Computed values

Within RPBE-D3//r2SCAN+rVV10, OH adsorbate on a GaN(10-10) slab whose top Ga each carry one F and whose top N each carry one H (1.01 intact molecules per nm²) (remark: not checked against measurements; a bond of the surface opens) is found to have an electronic adsorption energy ΔE$_{ads}$, exothermic negative of -0.46 eV. Within transition-state theory on r2SCAN+rVV10, the reaction O-SiH3* + glycol → O-SiH2(OCH2CH2OH)* + H2 (co-reactant's ligand exchange; following O-H* + SiH3(NiPr2) → O-SiH3* + HNiPr2; the grafted Si is bonded to one O of the surface) on (101) face of α-cristobalite (SiO$_{2}$) bearing 4.9 single silanols (≡Si–OH) per square nanometre (A$_{cell}$ = 1.63 nm²) (remark: this method missed its lab check on barriers; a higher saddle may lie on the way) is found to have a log10 of the first-order rate constant in s⁻¹ for barrier crossing from the adsorbed state at 400 °C of 2.3.